Computed values

NiSi in Pnma, freestanding 1.11 nm thick membrane with (001) surface orientation, made, 16-atomic-layer slab, both surfaces Si-terminated, unrelaxed spacing of 0.59 Å to the subsurface Ni layer, T = 300 K, transport along [100]
functional: PBEsol on rescaled r2SCAN geometries
remark: not checked against measurements
ballistic conductance per width (Fermi level shifted by -0.2 eV): 6.76 G₀/nm
ballistic conductance per width (Fermi level shifted by -0.1 eV): 6.25 G₀/nm
ballistic conductance per width (Fermi level shifted by +0.1 eV): 6.53 G₀/nm
ballistic conductance per width (Fermi level shifted by +0.2 eV): 7.56 G₀/nm

Al in Fm-3m, freestanding 1.15 nm thick membrane with (111) surface orientation, made, [10-1] transport, 5 ML slab, 300 K
functional: RPBE on rescaled r2SCAN geometries
remark: not checked against measurements
ballistic conductance per width (Fermi level shifted by -0.2 eV): 20.2 G₀/nm
ballistic conductance per width (Fermi level shifted by -0.1 eV): 20.3 G₀/nm
ballistic conductance per width (Fermi level shifted by +0.1 eV): 20.3 G₀/nm
ballistic conductance per width (Fermi level shifted by +0.2 eV): 20.4 G₀/nm

CoSi2 in Fm-3m, freestanding 0.61 nm thick membrane with (111) surface orientation, made, 6 atomic layers thick, terminated on each side by Si 0.77 Å above the next Co plane before relaxation, ordered top-side H adsorption at 8.2×10¹⁴ atoms/cm², [1-21] transport at 300 K
functional: PBEsol on rescaled r2SCAN geometries
remark: not checked against measurements
ballistic conductance per width: 4.11 G₀/nm
ballistic conductance per cross-sectional area: 0.519 ×10¹⁵ S/m²
ratio to the bulk's ballistic conductance per area: 0.633
ratio to the bulk's conductivity (at the same constant relaxation time): 0.680
ratio to the clean film's ballistic conductance (along the same crystal direction): 0.503

NbSi2 in P6222, free-standing 0.66 nm thick (0001) film, 3 atomic layers, 300 K, current along [10-10]
functional: PBEsol on rescaled r2SCAN geometries
remark: not checked against measurements
ballistic conductance per width (Fermi level shifted by -0.2 eV): 5.22 G₀/nm
ballistic conductance per width (Fermi level shifted by -0.1 eV): 4.51 G₀/nm
ballistic conductance per width (Fermi level shifted by +0.1 eV): 4.96 G₀/nm
ballistic conductance per width (Fermi level shifted by +0.2 eV): 4.68 G₀/nm

W in Im-3m, freestanding 0.63 nm thick membrane with (100) surface orientation, made, [011] transport, 4 ML slab, 300 K
functional: RPBE on rescaled r2SCAN geometries
remark: not checked against measurements; functionals differ widely on its moments
ballistic conductance per width (Fermi level shifted by -0.2 eV): 8.85 G₀/nm
ballistic conductance per width (Fermi level shifted by -0.1 eV): 8.21 G₀/nm
ballistic conductance per width (Fermi level shifted by +0.1 eV): 7.55 G₀/nm
ballistic conductance per width (Fermi level shifted by +0.2 eV): 7.22 G₀/nm

RuSi in Pm-3m, free-standing 0.76 nm thick (111) film, 9 atomic layers, both faces Si-terminated, 300 K, current along [1-21]
functional: RPBE on rescaled r2SCAN geometries
remark: not checked against measurements
ballistic conductance per width (Fermi level shifted by -0.2 eV): 7.38 G₀/nm
ballistic conductance per width (Fermi level shifted by -0.1 eV): 7.49 G₀/nm
ballistic conductance per width (Fermi level shifted by +0.1 eV): 5.55 G₀/nm
ballistic conductance per width (Fermi level shifted by +0.2 eV): 3.84 G₀/nm

RuAl in Pm-3m, free-standing 2.95 nm thick (110) film, 14 atomic layers, 300 K, current along [1-10]
functional: PBEsol + non-self-consistent spin-orbit coupling on rescaled r2SCAN geometries
remark: not checked against measurements; functionals differ widely on its moments
ballistic conductance per width: 32.9 G₀/nm
ballistic conductance per cross-sectional area: 0.865 ×10¹⁵ S/m²
ratio to the bulk's ballistic conductance per area: 0.648
ratio to the bulk's conductivity (at the same constant relaxation time): 0.522

MoP in P-6m2, freestanding 1.75 nm thick membrane with (0001) surface orientation, made, 11 atomic planes, Mo termination on each side, ordered O adsorption on the top surface at 5.5 atoms nm⁻², [11-20] transport at 300 K
functional: PBEsol on rescaled r2SCAN geometries
remark: not checked against measurements
ballistic conductance per width: 11.9 G₀/nm
ballistic conductance per cross-sectional area: 0.529 ×10¹⁵ S/m²
ratio to the bulk's ballistic conductance per area: 0.842
ratio to the bulk's conductivity (at the same constant relaxation time): 0.518
ratio to the clean film's ballistic conductance (along the same crystal direction): 0.848

Mo3Si in Pm-3n, freestanding 0.78 nm thick membrane with (110) surface orientation, made, 9 atomic layers, Si-terminated on both sides, T = 300 K, transport along [001]
functional: RPBE on rescaled r2SCAN geometries
remark: not checked against measurements
ballistic conductance per width: 5.31 G₀/nm
ballistic conductance per cross-sectional area: 0.525 ×10¹⁵ S/m²
ratio to the bulk's ballistic conductance per area: 0.653
ratio to the bulk's conductivity (at the same constant relaxation time): 0.376

Ir in Fm-3m, freestanding 0.68 nm thick membrane with (110) surface orientation, made, slab of 5 atomic layers, ordered O adlayer (9.5 atoms/nm²) on the top surface, 300 K, transport along [1-10]
functional: PBEsol + non-self-consistent spin-orbit coupling on rescaled r2SCAN geometries
remark: not checked against measurements
ballistic conductance per width (Fermi level shifted by -0.2 eV): 8.74 G₀/nm
ballistic conductance per width (Fermi level shifted by -0.1 eV): 8.87 G₀/nm
ballistic conductance per width (Fermi level shifted by +0.1 eV): 11.4 G₀/nm
ballistic conductance per width (Fermi level shifted by +0.2 eV): 11.7 G₀/nm

Ru in P6_3/mmc, freestanding 0.7 nm thick membrane with (10-10) surface orientation, made, 6-layer slab, Ru-terminated on both sides with an as-cut outer interlayer spacing of 0.78 Å, ordered N adlayer on the top surface at 8.7 atoms/nm², transport along [0001] at 300 K
functional: r2SCAN
remark: not checked against measurements; magnetic here, unlike the bulk, perhaps spuriously; functionals differ widely on its moments
ballistic conductance per width (Fermi level shifted by -0.2 eV): 5.55 G₀/nm
ballistic conductance per width (Fermi level shifted by -0.1 eV): 6.15 G₀/nm
ballistic conductance per width (Fermi level shifted by +0.1 eV): 6.25 G₀/nm
ballistic conductance per width (Fermi level shifted by +0.2 eV): 6.89 G₀/nm

WSi2 in I4/mmm, free-standing 0.68 nm thick (110) film, 3 atomic layers, 300 K, current along [1-10]
functional: RPBE on rescaled r2SCAN geometries
remark: not checked against measurements
ballistic conductance per width: 7.31 G₀/nm
ballistic conductance per cross-sectional area: 0.823 ×10¹⁵ S/m²
ratio to the bulk's ballistic conductance per area: 6.19
ratio to the bulk's conductivity (at the same constant relaxation time): 3.52